Simulation summary

Formula & Symmetry & Theory & Remark & Result \\
\hline
Li/ZnS (110) metal-semiconductor junction & - & r²SCAN with HSE06 band edges & this method failed a lab check: a barrier's change between two contacts on one III–V crystal; this method failed a lab check: a barrier's change between two nitrides or other such compounds on Si or Ge & electron barrier -0.00530 eV; hole barrier 3.36 eV \\
β-Ga2O3/β-Al0.75In0.25GaO3 on β-Ga2O3(001) & - & a dielectric-dependent hybrid + spin-orbit coupling & - & electron barrier from the first layer into the second 0.443 eV; theoretical first layer's gap 5.04 eV; theoretical second layer's gap 5.50 eV \\
Ru$_3$Ti gate electrode on ZrO$_2$ & - & DFT (r2SCAN) & a learned potential made the glass & work function of the parted electrode 4.05 eV; unrelaxed work of separation 2.81 J/m² \\
C2/c BiO2(100) on P63/mmc WSe2(0001) & - & r²SCAN+rVV10 with HSE06 band edges & - & valence offset (film less substrate) -1.10 eV; conduction offset (film less substrate) -0.205 eV \\
TiSi2 on BeTe(001) & - & r²SCAN with HSE06 band edges & this method failed a lab check: a barrier's change between two contacts on one III–V crystal; this method failed a lab check: a barrier's change between two nitrides or other such compounds on Si or Ge & electron barrier 1.55 eV; hole barrier 0.862 eV \\
In$_x$Ga$_{1-x}$As (x = 0.8125)–In$_x$Al$_{1-x}$As (x = 0.75) heterointerface, strained to In$_{0.75}$Al$_{0.25}$As (001) & - & HSE06 + spin-orbit coupling & - & electron barrier from the first layer into the second 0.296 eV; hole barrier from the first layer into the second 0.149 eV; theoretical first layer's gap 0.406 eV; theoretical second layer's gap 0.851 eV \\
Sb$_3$Ta gate electrode on HfO$_2$ & - & r²SCAN with HSE06 band edges & a learned potential made the glass; doubtful & hole barrier 3.32 eV \\
W-Mo-Re compound W$_2$Mo$_2$Re & I4/mmm & DFT-PBEsol & - & density 16.15 g/cm³; energy above competing phases 58 meV/atom; states at Fermi level 0.82 per eV per atom \\
Cu (100)/SiO$_2$ (001) [P4$_1$2$_1$2] interface & - & r²SCAN+rVV10 & - & shortest distance across 2.00 Å; interface dipole -2.21 eV \\
hexagonal GaN (11$\bar{2}$0) on top of ZnGa$_2$S$_4$ (100) & - & r²SCAN+rVV10 with HSE06 band edges & - & valence offset (film less substrate) 1.96 eV; conduction offset (film less substrate) 1.59 eV \\
vanadium boride (V$_5$B$_6$) & Cmmm & DFT (r2SCAN) & - & density 5.59 g/cm³; energy above competing phases 4 meV/atom; cohesive energy 6.39 eV/atom; states at Fermi level 0.34 per eV per atom \\
cesium scandium zirconium nitride (CsSc$_4$Zr$_8$N$_{15}$) & C2/m & DFT (r2SCAN) & - & net magnetic moment 0.00 μB per atom \\
Ti (0001)/ZnSe (111)B interface, coincidence cell 4 & - & r²SCAN+rVV10 & this method failed a lab check: work of separation & work of separation 3.03 J/m² \\
Pnma Nd2S3(100) on Pnma LaAsTe(001) & - & r²SCAN+rVV10 with HSE06 band edges & 4f levels left out & valence offset (film less substrate) -1.71 eV; conduction offset (film less substrate) -0.738 eV \\
Fm-3m K2SiF6(111) on P-3m1 Ba5Ta4O15(0001) & - & r²SCAN+rVV10 with HSE06 band edges & - & valence offset (film less substrate) -2.97 eV; conduction offset (film less substrate) 2.89 eV \\
KTaO$_3$ (110)/rhombohedral BaTiO$_3$ (11$\bar{2}$0) interface & - & r²SCAN+rVV10 & - & work of separation 2.89 J/m²; shortest distance across 2.03 Å; interface dipole 0.571 eV \\
Fm-3m Pt(110) on P-3m1 CaI2(0001) & - & r²SCAN+rVV10 & this method failed a lab check: work of separation & work of separation 0.612 J/m² \\
RbF (100) on top of Ta$_3$N$_5$ (001) & - & r²SCAN+rVV10 with HSE06 band edges & - & valence offset (film less substrate) -4.08 eV; conduction offset (film less substrate) 1.43 eV \\
Rb$_2$O (110) on top of Ca$_3$BiN (110) & - & r²SCAN+rVV10 with HSE06 band edges & - & valence offset (film less substrate) -2.74 eV; conduction offset (film less substrate) -0.701 eV \\
In0.1875Ga0.8125As/Al0.4375Ga0.5625As on GaAs(001) & - & HSE06 + spin-orbit coupling & - & electron barrier from the first layer into the second 0.552 eV; hole barrier from the first layer into the second 0.329 eV; theoretical first layer's gap 1.03 eV; theoretical second layer's gap 1.92 eV \\
CdTe–Cd$_x$Mg$_{1-x}$Te (x = 0.875) heterointerface, strained to CdTe (110) & - & HSE06 + spin-orbit coupling & - & electron barrier from the first layer into the second 0.104 eV; hole barrier from the first layer into the second 0.0768 eV; theoretical first layer's gap 1.27 eV; theoretical second layer's gap 1.45 eV \\
MgF$_2$ (100) contacted by bcc W (110) & - & r²SCAN+rVV10 with HSE06 band edges & this method failed a lab check: a barrier's change between two metals on one substrate & electron barrier 2.80 eV; hole barrier 6.83 eV \\
Hf-Re-Co-Ir compound HfRe$_3$CoIr$_3$ & P$\bar{6}$m2 & DFT (r2SCAN) & - & largest atomic moment 1.62 μB; magnetisation 0.00 T; size of the spin polarisation at Fermi level 0.00 %; lead of parallel spins over the best other order -23 meV per magnetic atom \\
Cu (100)/Th (100) interface & - & r²SCAN+rVV10 & - & work of separation 2.96 J/m²; shortest distance across 3.00 Å; contact potential 1.06 eV \\